Calculations on ordered Cs0.5Rb0.5I(11-20) surface (space group No. 166) (slab thickness = 5.4 Å) with HSE06@PBE yield an E_vac − E_VBM of 6.11 eV.

Calculations on a neutral S vacancy defect in lead sulfide (PbS) (space group No. 139) (Pb-rich chemical potentials, 32 atoms per supercell, biaxial ε_∥ = +2.25% in (001)) with optB86b-vdW (remark: doubtful: it includes the strain energy of another functional's geometry) yield an E_form of 1.25 eV.

Calculations on TiNbO4(1 0 0) surface (space group No. 65) (slab thickness = 13.2 Å) with vdW-DF (remark: doubtful: it includes the strain energy of another functional's geometry) yield a surface formation energy of 0.59 J/m2.

Calculations on a neutral Re-on-Li antisite defect in a sheet of Li2ReCl6 (supercell of 36 atoms) with GGA-PBE yield a conduction band minimum below the vacuum level of 5.15 eV.